Q: What does GGA-PBEsol give for the copper bismuth chromium oxide CuBi2CrO6 in C2/m, #12?
A: The calculated band gap is 0.00 eV.

Q: What does TASK give for Sc4Se3SCl4 in Fmm2, #42 ((001)-plane biaxial strain: -2%)?
A: The calculated band gap is 2.26 eV.